First-principles data

orthorhombic Sr₃Ir₂In₃ (space group #63) | r2SCAN meta-GGA | unscreened plasma energy of free electrons: 2.78 eV | least unscreened plasma energy over polarisations: 1.44 eV | lowest plasmon: 10.99 eV | plasmonic quality −ε1/ε2 at 633 nm: 0.06 | sunlight absorbed by an opaque piece: 44 % | daylight through a 10 nm film: 31 %
monoclinic Sc₄GeAs₂Se (space group #10) | r2SCAN meta-GGA | unscreened plasma energy of free electrons: 2.32 eV | least unscreened plasma energy over polarisations: 2.10 eV | lowest plasmon: 17.50 eV | sunlight absorbed by an opaque piece: 58 % | daylight through a 10 nm film: 33 % | width of hyperbolic range: 0.00 eV
Ba2Zn3Ga4Al (space group P-4m2) | r2SCAN meta-GGA | unscreened plasma energy of free electrons: 4.92 eV | least unscreened plasma energy over polarisations: 3.34 eV | lowest plasmon: 11.51 eV | sunlight absorbed by an opaque piece: 40 % | daylight through a 10 nm film: 23 % | width of hyperbolic range: 0.00 eV
Au2PdAl (space group Cmcm) | r2SCAN meta-GGA | unscreened plasma energy of free electrons: 6.06 eV | least unscreened plasma energy over polarisations: 5.82 eV | plasmonic quality −ε1/ε2 at 633 nm: 0.59 | sunlight absorbed by an opaque piece: 32 % | daylight through a 10 nm film: 29 % | width of hyperbolic range: 0.00 eV
tetragonal Hf₄AlGe (space group #124) | r2SCAN meta-GGA | unscreened plasma energy of free electrons: 3.43 eV | least unscreened plasma energy over polarisations: 2.90 eV | lowest plasmon: 16.90 eV | sunlight absorbed by an opaque piece: 47 % | daylight through a 10 nm film: 28 % | width of hyperbolic range: 0.00 eV
Sr2Pd4Ge3Sb (space group P-4m2) | r2SCAN meta-GGA | unscreened plasma energy of free electrons: 4.57 eV | least unscreened plasma energy over polarisations: 2.59 eV | lowest plasmon: 12.46 eV | plasmonic quality −ε1/ε2 at 633 nm: 0.79 | sunlight absorbed by an opaque piece: 35 % | daylight through a 10 nm film: 41 %
orthorhombic Ba₃AgTl₂ (space group #65) | r2SCAN meta-GGA | unscreened plasma energy of free electrons: 3.65 eV | least unscreened plasma energy over polarisations: 2.78 eV | lowest plasmon: 6.13 eV | plasmonic quality −ε1/ε2 at 633 nm: 0.60 | sunlight absorbed by an opaque piece: 38 % | daylight through a 10 nm film: 38 %
tetragonal Ca₂MgIn₅ (space group #139) | r2SCAN meta-GGA | unscreened plasma energy of free electrons: 6.06 eV | least unscreened plasma energy over polarisations: 5.69 eV | lowest plasmon: 11.48 eV | plasmonic quality −ε1/ε2 at 633 nm: 1.6 | sunlight absorbed by an opaque piece: 19 % | daylight through a 10 nm film: 23 %
rhombohedral La₃Rh₇Ge₂ (space group #166) | r2SCAN meta-GGA | unscreened plasma energy of free electrons: 2.87 eV | least unscreened plasma energy over polarisations: 2.56 eV | lowest plasmon: 10.53 eV | plasmonic quality −ε1/ε2 at 633 nm: 0.23 | sunlight absorbed by an opaque piece: 38 % | daylight through a 10 nm film: 21 %
DyNiGe3 (space group Cmmm) | r2SCAN meta-GGA | unscreened plasma energy of free electrons: 4.18 eV | least unscreened plasma energy over polarisations: 2.53 eV | lowest plasmon: 16.65 eV | sunlight absorbed by an opaque piece: 44 % | daylight through a 10 nm film: 22 % | width of hyperbolic range: 0.00 eV
NbV2W3 (space group C2/m) | r2SCAN meta-GGA | unscreened plasma energy of free electrons: 5.99 eV | least unscreened plasma energy over polarisations: 5.49 eV | lowest plasmon: 15.43 eV | plasmonic quality −ε1/ε2 at 633 nm: 0.06 | sunlight absorbed by an opaque piece: 35 % | daylight through a 10 nm film: 18 %
tetragonal Fe₄Zn (space group #87) | r2SCAN meta-GGA | unscreened plasma energy of free electrons: 6.43 eV | lowest plasmon: 15.52 eV | plasmonic quality −ε1/ε2 at 633 nm: 0.29 | sunlight absorbed by an opaque piece: 36 % | daylight through a 10 nm film: 29 % | width of hyperbolic range: 0.00 eV
orthorhombic Sc₂SbSe (space group #59) | r2SCAN meta-GGA | unscreened plasma energy of free electrons: 3.29 eV | least unscreened plasma energy over polarisations: 2.82 eV | lowest plasmon: 17.20 eV | sunlight absorbed by an opaque piece: 62 % | daylight through a 10 nm film: 40 % | width of hyperbolic range: 0.00 eV
orthorhombic Y₃Mg₄Pd₄ (space group #71) | r2SCAN meta-GGA | unscreened plasma energy of free electrons: 3.68 eV | least unscreened plasma energy over polarisations: 3.36 eV | lowest plasmon: 10.91 eV | plasmonic quality −ε1/ε2 at 633 nm: 1.0 | sunlight absorbed by an opaque piece: 31 % | daylight through a 10 nm film: 37 %
hexagonal Hf₃Zr₃AuSb₂ (space group #189) | r2SCAN meta-GGA | unscreened plasma energy of free electrons: 3.03 eV | least unscreened plasma energy over polarisations: 1.47 eV | lowest plasmon: 16.42 eV | sunlight absorbed by an opaque piece: 45 % | daylight through a 10 nm film: 23 % | width of hyperbolic range: 0.00 eV
tetragonal LaRh₂SbP (space group #129) | r2SCAN meta-GGA | unscreened plasma energy of free electrons: 3.23 eV | least unscreened plasma energy over polarisations: 1.99 eV | lowest plasmon: 16.71 eV | sunlight absorbed by an opaque piece: 49 % | daylight through a 10 nm film: 32 % | width of hyperbolic range: 0.00 eV
cubic MoFe₂ (space group #227) | r2SCAN meta-GGA | unscreened plasma energy of free electrons: 4.22 eV | lowest plasmon: 9.82 eV | sunlight absorbed by an opaque piece: 38 % | daylight through a 10 nm film: 11 % | mean interband ε2 from 800 to 2500 nm: 42
orthorhombic Ta₅Ru₆Cu (space group #71) | r2SCAN meta-GGA | unscreened plasma energy of free electrons: 3.04 eV | least unscreened plasma energy over polarisations: 2.52 eV | lowest plasmon: 15.96 eV | sunlight absorbed by an opaque piece: 43 % | daylight through a 10 nm film: 16 % | width of hyperbolic range: 0.00 eV
Mg3RhAg2 (space group P4/mmm) | r2SCAN meta-GGA | unscreened plasma energy of free electrons: 6.35 eV | least unscreened plasma energy over polarisations: 6.22 eV | plasmonic quality −ε1/ε2 at 633 nm: 1.4 | sunlight absorbed by an opaque piece: 24 % | daylight through a 10 nm film: 36 % | width of hyperbolic range: 0.00 eV
tetragonal NbVMn₂ (space group #123) | r2SCAN meta-GGA | unscreened plasma energy of free electrons: 5.46 eV | least unscreened plasma energy over polarisations: 5.29 eV | lowest plasmon: 11.52 eV | sunlight absorbed by an opaque piece: 43 % | daylight through a 10 nm film: 24 % | width of hyperbolic range: 0.00 eV
cubic FeNiAl₂ (space group #225) | r2SCAN meta-GGA | unscreened plasma energy of free electrons: 2.92 eV | lowest plasmon: 19.50 eV | plasmonic quality −ε1/ε2 at 633 nm: 0.41 | sunlight absorbed by an opaque piece: 44 % | daylight through a 10 nm film: 31 % | mean interband ε2 from 800 to 2500 nm: 36
tetragonal HfBi₂ (space group #140) | r²SCAN+rVV10 | unscreened plasma energy of free electrons: 2.60 eV | least unscreened plasma energy over polarisations: 2.29 eV | lowest plasmon: 16.93 eV | sunlight absorbed by an opaque piece: 42 % | daylight through a 10 nm film: 14 % | width of hyperbolic range: 0.00 eV
tetragonal La₂Zn₂Sn (space group #127) | r2SCAN meta-GGA | unscreened plasma energy of free electrons: 3.21 eV | least unscreened plasma energy over polarisations: 3.07 eV | lowest plasmon: 12.39 eV | plasmonic quality −ε1/ε2 at 633 nm: 0.19 | sunlight absorbed by an opaque piece: 40 % | daylight through a 10 nm film: 21 %
hexagonal HfV₆Ge₆ (space group #191) | r2SCAN meta-GGA | unscreened plasma energy of free electrons: 2.45 eV | least unscreened plasma energy over polarisations: 2.22 eV | lowest plasmon: 19.55 eV | sunlight absorbed by an opaque piece: 46 % | daylight through a 10 nm film: 25 % | width of hyperbolic range: 0.00 eV